Simulation summary

formula	experiment	functional	remark	result
Ta<sub>2</sub>C (0001) [P-3m1] contact on AgLaOS (001) [P4/nmm]	-	r²SCAN+rVV10 with HSE06 band edges	this method failed a lab check: a barrier's change between two metals on one substrate	electron barrier 1.25 eV; hole barrier 1.14 eV
NbAs (101) [I4<sub>1</sub>md] contact on SrGa<sub>2</sub>Te<sub>4</sub> (010) [Cccm]	-	r²SCAN+rVV10 with HSE06 band edges	this method failed a lab check: a barrier's change between two metals on one substrate	electron barrier -0.210 eV; hole barrier 1.06 eV
V<sub>3</sub>B<sub>2</sub> (100) [P4/mbm] contact on SnF<sub>3</sub> (110) [Fm-3m]	-	r²SCAN+rVV10 with HSE06 band edges	this method failed a lab check: a barrier's change between two metals on one substrate	electron barrier 1.21 eV; hole barrier 2.76 eV
Sb<sub>2</sub>Te (0001) [P-3m1] contact on MgSe (100) [Fm-3m]	-	r²SCAN+rVV10 with HSE06 band edges	this method failed a lab check: a barrier's change between two metals on one substrate	electron barrier 1.55 eV; hole barrier 0.986 eV
P4/mmm TiAl(001) on I41/amd HfSiO4(100)	-	r²SCAN+rVV10 with HSE06 band edges	this method failed a lab check: a barrier's change between two metals on one substrate	electron barrier 2.28 eV; hole barrier 5.01 eV
I4/mmm WSi2(001) on P212121 BaSiO3(001)	-	r²SCAN+rVV10 with HSE06 band edges	this method failed a lab check: a barrier's change between two metals on one substrate	electron barrier 2.03 eV; hole barrier 4.43 eV
NiSi<sub>2</sub> (110)/monolayer MoSe<sub>2</sub> contact	-	r²SCAN+rVV10 with HSE06 band edges	this method failed a lab check: a barrier's change between two contacts, against spectra	electron barrier 0.980 eV; hole barrier 0.825 eV
interface between Rh (111) and ZrO<sub>2</sub> (101) (tetragonal zirconia structure)	-	r²SCAN+rVV10 with HSE06 band edges	-	electron barrier 2.33 eV
Re (0001) [P6<sub>3</sub>/mmc] contact on ZrO<sub>2</sub> (110) [Pca2<sub>1</sub>]	-	r²SCAN+rVV10 with HSE06 band edges	this method failed a lab check: a barrier's change between two metals on one substrate	electron barrier 1.79 eV; hole barrier 3.71 eV
PdAs<sub>2</sub> (100) [Pa-3] contact on CaSe (100) [Fm-3m]	-	r²SCAN+rVV10 with HSE06 band edges	this method failed a lab check: a barrier's change between two metals on one substrate	electron barrier 2.30 eV; hole barrier 0.547 eV
Ir (110) [Fm-3m] contact on YOF (01-12) [R-3m], coincidence cell 3	-	r²SCAN+rVV10 with HSE06 band edges	this method failed a lab check: a barrier's change between two metals on one substrate	electron barrier 2.99 eV; hole barrier 3.67 eV
interface between Pt<sub>3</sub>Sn (111) and Li<sub>2</sub>CO<sub>3</sub> (001) (zabuyelite type)	-	r²SCAN+rVV10 with HSE06 band edges	-	electron barrier 4.42 eV
interface between Bi (0001) and HfO<sub>2</sub> (100) (polar orthorhombic hafnia structure)	-	r²SCAN+rVV10 with HSE06 band edges	-	electron barrier 2.01 eV
Cu (110) [Fm-3m] contact on YNiBi (110) [F-43m]	-	r²SCAN+rVV10 with HSE06 band edges	this method failed a lab check: a barrier's change between two metals on one substrate	electron barrier 0.264 eV; hole barrier -0.0452 eV
Au in contact with CdSe (000-1)	Au on CdSe: Schottky barrier for electrons 0.49 eV (300 K, n-type)	r²SCAN with HSE06 band edges	this method failed a lab check: a barrier's change between two contacts on one III–V crystal; this method failed a lab check: a barrier's change between two nitrides or other such compounds on Si or Ge	electron barrier 0.0393 eV; hole barrier 1.38 eV
P-3m1 Co2AlSi2(11-20) on P21/c ZrO2(11-1)	-	r²SCAN+rVV10 with HSE06 band edges	this method failed a lab check: a barrier's change between two metals on one substrate	electron barrier 1.31 eV; hole barrier 3.89 eV